* YPbH (P-6m2, hexagonal): DFT-r2SCAN net magnetic moment μ 0.00 μB/atom
* LaAlN2 (C2/c, monoclinic): DFT-r2SCAN formation energy from the elements -1.30 eV/atom
* BaInPbH (R3m, rhombohedral): r²SCAN+rVV10 calculated density 6.83 g/cm^3, ΔE vs. competing phases 62 meV/atom, cohesive energy (E_coh) 3.07 eV/atom, electronic density of states at the Fermi level N(E_F) 0.09 per eV per atom
* LiPd2H (P-3m1, trigonal), wavelength: 633, thickness: 10: r²SCAN, from the optical spectrum ħω_p (Drude) 6.22 eV
* Ra2TiSnO6 (Fm-3m, cubic): an independent-particle absorption spectrum (r²SCAN, shifted to G0W0's gap) (remark: by direct transitions alone, 0.27 eV above the indirect gap) photon energy at which the absorption coefficient reaches 1 μm⁻¹ 4.79 eV
* LaRh3Be2 (P6/mmm): DFT-r2SCAN computed electronic band gap 0.00 eV
* WC-type OsB: PBEsol with the coupling to phonons electronic specific heat coefficient γ 1.72 mJ/(mol K²)
* SrGaSi (P-6m2, hexagonal): r²SCAN+rVV10 mean atomic volume 23.6 Å3/atom